Calculated properties

At the HISS level, the (001) surface of TiPd4Ni3Ge4 (P-42m) (19.2 Å film) (remark: doubtful) shows a work function φ of 4.64 eV.

According to r²SCAN+SOC, a Ba5Ga(110) slab (P4/mmm) (t_film = 5.8 Å) has a work function φ of 2.31 eV.

At the PBEsol level, the (100) surface of TaVSi (P4/nmm) (5.3 Å film) shows a work function φ of 4.52 eV.

According to HSE06+D3(BJ), a sheet of MgZnBi (C2/m) (2 layers thick) has a work function φ of 4.00 eV.